{"compound": "Mn₃Fe₃Co₂", "space_group": "Pmm2", "system": "superlattice with a 1 + 1 repeat", "method": "LDA", "remark": "doubtful: it includes the strain energy of another functional's geometry", "E_form [eV atom⁻¹]": -0.15}
{"compound": "BaMg₂Pt", "space_group": "Cmcm", "method": "optB86b-vdW", "electronic density of states near the Fermi level (within about 0.4 eV) [states/eV per atom]": 0.544}